Formula	Symmetry	Case	Theory	Remark	Result
CaAl₄S₇	Pmn2₁, orthorhombic	S vacancy (VS), site 4b at 0.12 0.31 0.31	DD-RSH-CAM	further charges may be stable	E(+2/0) - E_VBM 2.19 eV; E_CBM - E(+2/0) 3.30 eV; E(0/−2) - E_VBM 4.60 eV; E_CBM - E(0/−2) 0.89 eV
CaIn₂S₄	Cccm, orthorhombic	S on the In site (SIn)	HSE06 hybrid DFT	-	E(+1/−1) - E_VBM 1.20 eV; E_CBM - E(+1/−1) 1.90 eV
wurtzite AlN	-	Ge-Li pair (GeAl–LiAl)	PBE0	-	E(+1/0) - E_VBM 1.02 eV; E(0/−1) - E_VBM 1.72 eV
CaIrO3-type MgGeO₃	-	O vacancy (VO), site 8f at 0 0.37 0.56	r2SCAN with HSE06 band edges	further charges may be stable	E(+2/0) - E_VBM 2.99 eV; E_CBM - E(+2/0) 1.74 eV; E(0/−2) - E_VBM 4.54 eV; E_CBM - E(0/−2) 0.19 eV
Ca₂ZrO₄	Pbam, orthorhombic	Li-on-Ca substitution (LiCa)	DD-RSH-CAM	further charges may be stable	E(+1/0) - E_VBM 1.33 eV; E_CBM - E(+1/0) 5.62 eV; E(0/−1) - E_VBM 1.84 eV; E_CBM - E(0/−1) 5.10 eV
ordered Mg₀.₅Cd₀.₅Te	Pmn2₁, orthorhombic	Cd vacancy (VCd)	HSE06 hybrid DFT	further charges may be stable	E(+2/0) - E_VBM 0.52 eV; E_CBM - E(+2/0) 1.83 eV; E(0/−1) - E_VBM 0.77 eV; E_CBM - E(0/−1) 1.58 eV; E(−1/−2) - E_VBM 0.80 eV; E_CBM - E(−1/−2) 1.55 eV
ordered ZnSe₀.₈₇₅S₀.₁₂₅	F-43m, cubic	Al-on-Zn substitution (AlZn), site 16e at 0.13 0.13 0.13	r2SCAN with HSE06 band edges	-	E(+1/0) - E_VBM 2.45 eV; E_CBM - E(+1/0) 0.02 eV
Ag₃BO₃	R-3c, rhombohedral	Si-on-B substitution (SiB)	r2SCAN with HSE06 band edges	-	E(+1/−1) - E_VBM 1.63 eV; E_CBM - E(+1/−1) 0.58 eV
ScIn(BO₃)₂	R-3, rhombohedral	O vacancy (VO)	DD-RSH-CAM	further charges may be stable	E(+2/0) - E_VBM 4.29 eV; E_CBM - E(+2/0) 3.36 eV; E(0/−2) - E_VBM 6.77 eV; E_CBM - E(0/−2) 0.87 eV
ordered GeTe₀.₅Se₀.₅	Pm, monoclinic	Ga-on-Ge substitution (GaGe), site 1a at 0 0 0	HSE06 hybrid DFT	-	E(0/−1) - E_VBM 0.00 eV; E_CBM - E(0/−1) 0.20 eV
Cs5Nb2S4Cl9	Immm	Cs vacancy, site 2a at 0 0 0	r2SCAN+rVV10 with HSE06 band edges	further charges may be stable	E(0/−1) - E_VBM 0.96 eV; E_CBM - E(0/−1) 1.73 eV
RbNaS	P4/nmm, tetragonal	vanadium-on-Na substitution	r2SCAN+rVV10 with HSE06 band edges	further charges may be stable	E(+2/+1) - E_VBM 1.69 eV; E_CBM - E(+2/+1) 1.77 eV; E(+1/0) - E_VBM 3.18 eV; E_CBM - E(+1/0) 0.29 eV
ZnAlSbTe	R3m, rhombohedral	Mg-on-Al substitution (MgAl)	r2SCAN+rVV10 with HSE06 band edges	-	E(0/−1) - E_VBM 0.05 eV; E_CBM - E(0/−1) 2.00 eV
Ag2Ga2Te3Se	C2	Ga vacancy	r2SCAN+rVV10 with HSE06 band edges	further charges may be stable	E(−1/−2) - E_VBM 0.37 eV; E_CBM - E(−1/−2) 0.89 eV; E(−2/−3) - E_VBM 0.74 eV; E_CBM - E(−2/−3) 0.52 eV
La3ZnGaSe7	P63	Li on Zn's site	r2SCAN+rVV10 with HSE06 band edges	-	E(0/−1) - E_VBM 0.03 eV; E_CBM - E(0/−1) 2.42 eV
Sr₇Zr(BO₃)₆	R-3, rhombohedral	B vacancy (VB)	HSE06 hybrid DFT	-	E(−1/−3) - E_VBM 3.37 eV; E_CBM - E(−1/−3) 2.50 eV
Li₂TaNbO₆	R3, rhombohedral	Nb on the Ta site (NbTa)	HSE06 hybrid DFT	further charges may be stable	E(0/−1) - E_VBM 4.63 eV; E_CBM - E(0/−1) 0.52 eV
MgBeO₂	Pna2₁, orthorhombic	interstitial Be (Beᵢ)	DD-RSH-CAM	further charges may be stable	E(+2/+1) - E_VBM 6.97 eV; E_CBM - E(+2/+1) 1.73 eV; E(+1/0) - E_VBM 7.06 eV; E_CBM - E(+1/0) 1.64 eV
Sr2ZnO3	Pnma	interstitial Sr	r2SCAN with HSE06 band edges	further charges may be stable	E(+2/+1) - E_VBM 4.19 eV; E_CBM - E(+2/+1) 0.11 eV; E(+1/0) - E_VBM 4.27 eV; E_CBM - E(+1/0) 0.03 eV
SiC	P63mc	interstitial H	HSE06 hybrid DFT	-	E(+1/−1) - E_VBM 1.82 eV; E_CBM - E(+1/−1) 1.05 eV
InGaZnO4	P2/m	Zn on Ga's site next to a vacancy of Ga, an ordered alloy	HSE06 hybrid DFT	Zn_Ga–v_Ga(+1) can rearrange into a lower defect; the host may rearrange around Zn_Ga–v_Ga(+1); the host may rearrange around Zn_Ga–v_Ga(0)	E(+1/0) - E_VBM 0.41 eV; E_CBM - E(+1/0) 2.57 eV
SnPO3F	P21/c	Cl on O's site, site 4e at 0.24 0.58 0.98	HSE06 hybrid DFT	-	E(+1/−1) - E_VBM 2.72 eV; E_CBM - E(+1/−1) 1.73 eV
CuSi₂P₃	Cc, monoclinic	Cu vacancy (VCu)	HSE06 hybrid DFT	-	E(0/−1) - E_VBM 0.05 eV; E_CBM - E(0/−1) 0.93 eV
m-ZrO₂	-	N-Y pair (NO–YZr)	PBE0	-	E(+4/+3) - E_VBM 1.31 eV; E(+3/+1) - E_VBM 2.08 eV; E(+1/−2) - E_VBM 2.50 eV